Simulation summary

Within Boltzmann equation in r2SCAN, HgZn3Te4 (space group Pmn21) is found to have a wave-like tunneling fraction of the lattice thermal conductivity at 300 K from the Boltzmann transport equation with r2SCAN of 4.00 %, a ratio of κ_L in the most conductive direction to that in the least conductive at 300 K (Boltzmann transport, r²SCAN) of 1.39, a smallest eigenvalue of the κ_L tensor at 300 K (r2SCAN-BTE) of 2.13 W/(m K), an average phonon linewidth-to-frequency ratio at 300 K from the Boltzmann transport equation with r2SCAN of 1.60 % and a mean phonon thermal conductivity at 300 K calculated with the r2SCAN functional of 2.5 W/(m K).